DFT results

formula	theory	P-S bond distance to the departing ligand in the reactant complex [Å]	summed Wiberg-Mayer bond order to the departing ligand	relaxed stretching force constant of the bond being broken [N/m]	net charge on the dissociating ligand in the undissociated reactant from Bader analysis [e]	unrelaxed electronic dissociation energy [kJ/mol]
the gas-phase reaction PH2(SMe) → PH2 + SMe	PBE0-D3(BJ)	2.095	1.04	235	-0.36	283